{"compound": "BiSnMoO6", "space_group": "P42nm", "method": "r2SCAN+U", "gap slope with pressure [meV/GPa]": -42.0, "computed gap slope with log volume [eV]": 7.26, "log moment slope with log volume": 0.30, "hydrostatic bulk modulus [GPa]": 173}
{"compound": "AuF₂", "space_group": "Cmce", "method": "r2SCAN+rVV10", "gap slope with pressure [meV/GPa]": 9.8, "computed gap slope with log volume [eV]": -0.44, "computed least direct gap slope with log volume [eV]": -0.18, "log moment slope with log volume": -0.12, "hydrostatic bulk modulus [GPa]": 44.9}
{"compound": "Sr2As6O11", "space_group": "P1", "method": "DFT-r2SCAN", "gap slope with pressure [meV/GPa]": -90.9, "computed gap slope with log volume [eV]": 2.74, "computed least direct gap slope with log volume [eV]": 1.83, "hydrostatic bulk modulus [GPa]": 30.2}
{"compound": "CsGaH2", "space_group": "Pnma", "method": "DFT-r2SCAN", "gap slope with pressure [meV/GPa]": -3.7, "computed gap slope with log volume [eV]": 0.05, "computed least direct gap slope with log volume [eV]": -0.54, "hydrostatic bulk modulus [GPa]": 14.9}
{"compound": "La₂CrSbO₇", "space_group": "Imma", "method": "r2SCAN+U", "gap slope with pressure [meV/GPa]": 17.0, "computed gap slope with log volume [eV]": -2.99, "computed least direct gap slope with log volume [eV]": -3.14, "log moment slope with log volume": 0.20, "hydrostatic bulk modulus [GPa]": 175}
{"compound": "ScIn(PO₄)₂", "space_group": "I4̄m2", "method": "DFT-r2SCAN", "gap slope with pressure [meV/GPa]": 58.6, "computed gap slope with log volume [eV]": -9.28, "computed least direct gap slope with log volume [eV]": -9.28, "hydrostatic bulk modulus [GPa]": 158}
{"compound": "Zn₇(SO₄)₂(OH)₁₀", "space_group": "P1̄", "method": "DFT-r2SCAN", "gap slope with pressure [meV/GPa]": 25.4, "computed gap slope with log volume [eV]": -1.61, "computed least direct gap slope with log volume [eV]": -1.01, "hydrostatic bulk modulus [GPa]": 63.5}
{"compound": "ilmenite-type LiTaO₃", "space_group": "R3̄", "method": "DFT-r2SCAN", "gap slope with pressure [meV/GPa]": -11.7, "computed gap slope with log volume [eV]": 0.99, "computed least direct gap slope with log volume [eV]": 0.73, "hydrostatic bulk modulus [GPa]": 84.6, "expt.": "LiTaO3 (trigonal, R3c): bulk modulus = 126.36 GPa (298 K, Hill average of measured adiabatic single-crystal elastic constants)"}
{"compound": "KNaV2O6", "space_group": "C2/c", "method": "DFT-r2SCAN", "gap slope with pressure [meV/GPa]": -0.6, "computed gap slope with log volume [eV]": 0.02, "computed least direct gap slope with log volume [eV]": -0.07, "hydrostatic bulk modulus [GPa]": 37.9}
{"compound": "CaNi₂O₄", "space_group": "P2/c", "method": "r2SCAN+U", "gap slope with pressure [meV/GPa]": 2.1, "computed gap slope with log volume [eV]": -0.29, "computed least direct gap slope with log volume [eV]": -0.42, "log moment slope with log volume": 0.66, "hydrostatic bulk modulus [GPa]": 138}
{"compound": "BaIn₂O₄", "space_group": "P2₁/m", "method": "DFT-r2SCAN", "gap slope with pressure [meV/GPa]": 41.9, "computed gap slope with log volume [eV]": -4.61, "computed least direct gap slope with log volume [eV]": -5.60, "hydrostatic bulk modulus [GPa]": 110}
{"compound": "C₁₆H₁₆N₄O₄", "space_group": "P1̄", "method": "r2SCAN+rVV10", "gap slope with pressure [meV/GPa]": 25.2, "computed gap slope with log volume [eV]": -0.42, "computed least direct gap slope with log volume [eV]": -0.42, "hydrostatic bulk modulus [GPa]": 16.6}
{"compound": "TbCuS₂", "space_group": "P2₁/c", "method": "DFT-r2SCAN", "remark": "4f levels left out", "gap slope with pressure [meV/GPa]": 2.3, "computed gap slope with log volume [eV]": -0.20, "computed least direct gap slope with log volume [eV]": -0.20, "hydrostatic bulk modulus [GPa]": 87.3}
{"compound": "YAuS₂", "space_group": "Pnma", "method": "DFT-r2SCAN", "gap slope with pressure [meV/GPa]": -30.1, "computed gap slope with log volume [eV]": 1.56, "computed least direct gap slope with log volume [eV]": 1.52, "hydrostatic bulk modulus [GPa]": 52.0}
{"compound": "CuMg2TeO6", "space_group": "P1", "method": "DFT-r2SCAN", "gap slope with pressure [meV/GPa]": -40.8, "computed gap slope with log volume [eV]": 5.33, "computed least direct gap slope with log volume [eV]": 5.05, "log moment slope with log volume": 0.08, "hydrostatic bulk modulus [GPa]": 131}
{"compound": "Ba₂HgO₂Br₂", "space_group": "C2/m", "method": "r2SCAN+rVV10", "gap slope with pressure [meV/GPa]": 55.0, "computed gap slope with log volume [eV]": -2.21, "computed least direct gap slope with log volume [eV]": -2.82, "hydrostatic bulk modulus [GPa]": 40.1}
{"compound": "MgHgSe2", "space_group": "Cm", "method": "r2SCAN+rVV10", "gap slope with pressure [meV/GPa]": 49.7, "computed gap slope with log volume [eV]": -2.55, "computed least direct gap slope with log volume [eV]": -2.55, "hydrostatic bulk modulus [GPa]": 51.3}
{"compound": "Sr₂ZnMoN₄", "space_group": "Pmmn", "method": "DFT-r2SCAN", "gap slope with pressure [meV/GPa]": 5.6, "computed gap slope with log volume [eV]": -0.57, "computed least direct gap slope with log volume [eV]": -0.27, "hydrostatic bulk modulus [GPa]": 102}
{"compound": "La₃VO₆", "space_group": "Cmc2₁", "method": "r2SCAN+U", "gap slope with pressure [meV/GPa]": -9.2, "computed gap slope with log volume [eV]": 1.09, "computed least direct gap slope with log volume [eV]": 1.09, "log moment slope with log volume": 0.06, "hydrostatic bulk modulus [GPa]": 119}
{"compound": "CaMnF₆", "space_group": "R3̄", "method": "r2SCAN+U", "gap slope with pressure [meV/GPa]": -1.5, "computed gap slope with log volume [eV]": 0.02, "computed least direct gap slope with log volume [eV]": 0.02, "log moment slope with log volume": 0.00, "hydrostatic bulk modulus [GPa]": 13.1}
{"compound": "MgZn2O3", "space_group": "Imm2", "method": "DFT-r2SCAN", "gap slope with pressure [meV/GPa]": 16.9, "computed gap slope with log volume [eV]": -2.38, "computed least direct gap slope with log volume [eV]": -2.38, "hydrostatic bulk modulus [GPa]": 141}
{"compound": "C₉H₈ClCoN₃O₃", "space_group": "Cc", "method": "r2SCAN+rVV10", "gap slope with pressure [meV/GPa]": -14.7, "computed gap slope with log volume [eV]": 0.24, "computed least direct gap slope with log volume [eV]": 0.22, "log moment slope with log volume": -0.04, "hydrostatic bulk modulus [GPa]": 16.5}
{"compound": "CrVSe₃", "space_group": "P2₁/m", "method": "DFT-r2SCAN", "gap slope with pressure [meV/GPa]": -13.3, "computed gap slope with log volume [eV]": 0.77, "computed least direct gap slope with log volume [eV]": -0.71, "log moment slope with log volume": 0.41, "hydrostatic bulk modulus [GPa]": 58.4}
{"compound": "Tl4ZrS4", "space_group": "P-1", "method": "r2SCAN+rVV10", "gap slope with pressure [meV/GPa]": -25.5, "computed gap slope with log volume [eV]": 0.71, "computed least direct gap slope with log volume [eV]": 2.02, "hydrostatic bulk modulus [GPa]": 28.0}
{"compound": "CsCN₅", "space_group": "P2₁/c", "method": "DFT-r2SCAN", "gap slope with pressure [meV/GPa]": -29.7, "computed gap slope with log volume [eV]": 0.57, "computed least direct gap slope with log volume [eV]": 0.52, "hydrostatic bulk modulus [GPa]": 19.3}
{"compound": "Li₅NAt₂", "space_group": "Immm", "method": "DFT-r2SCAN", "gap slope with pressure [meV/GPa]": 89.7, "computed gap slope with log volume [eV]": -2.01, "computed least direct gap slope with log volume [eV]": -2.69, "hydrostatic bulk modulus [GPa]": 22.4}
{"compound": "CsBaB3O6", "space_group": "P321", "method": "DFT-r2SCAN", "gap slope with pressure [meV/GPa]": 67.2, "computed gap slope with log volume [eV]": -2.47, "computed least direct gap slope with log volume [eV]": -2.47, "hydrostatic bulk modulus [GPa]": 36.8}
{"compound": "Tl₂CaO₄", "space_group": "Cmcm", "method": "DFT-r2SCAN", "gap slope with pressure [meV/GPa]": 20.2, "computed gap slope with log volume [eV]": -2.59, "computed least direct gap slope with log volume [eV]": -2.82, "hydrostatic bulk modulus [GPa]": 128}
{"compound": "Zr2Ru3Sb2", "space_group": "R3m", "method": "DFT-r2SCAN", "gap slope with pressure [meV/GPa]": 7.1, "computed gap slope with log volume [eV]": -1.28, "computed least direct gap slope with log volume [eV]": -1.19, "hydrostatic bulk modulus [GPa]": 180}
{"compound": "MgZnIn₂F₆", "space_group": "Fm3̄m", "method": "DFT-r2SCAN", "gap slope with pressure [meV/GPa]": -20.3, "computed gap slope with log volume [eV]": 1.66, "computed least direct gap slope with log volume [eV]": 1.66, "hydrostatic bulk modulus [GPa]": 81.6}
{"compound": "Fe(H₂PO₂)₃", "space_group": "R3̄", "method": "r2SCAN+rVV10", "gap slope with pressure [meV/GPa]": -52.1, "computed gap slope with log volume [eV]": 1.00, "computed least direct gap slope with log volume [eV]": 0.95, "log moment slope with log volume": 0.00, "hydrostatic bulk modulus [GPa]": 19.2}
{"compound": "anatase (TiO₂)", "method": "DFT-r2SCAN", "gap slope with pressure [meV/GPa]": -3.4, "computed gap slope with log volume [eV]": 0.65, "computed least direct gap slope with log volume [eV]": -1.49, "hydrostatic bulk modulus [GPa]": 190, "expt.": "bulk modulus = 179 GPa (anatase, isothermal, high-pressure compression); TiO2 (rutile, P42/mnm): pressure slope of the gap = 11.9 meV/GPa (298 K, indirect edge, wavelength-modulated absorption)"}